Computed values

One triplet O2 molecule in low-density amorphous form of SiO₂ (bottleneck geometry for a single cell: centre to nearest atom of the empty glass 3.41 Å, shortest guest–glass separation O···O 3.04 Å) was studied in PBE0-D3(BJ) on r2SCAN+rVV10 geometries (remark: not checked against measurements; the glass is a bond-switching model; the search can miss sites where the gas takes an electron or reacts; the top is approximate, as no saddle converged), where its permeation barrier (highest point on the lowest-barrier path through the glass, relative to the free gas) equals -0.14 eV and its energy barrier for diffusion along the easiest path through the glass (highest point minus lowest-energy site) equals 0.09 eV.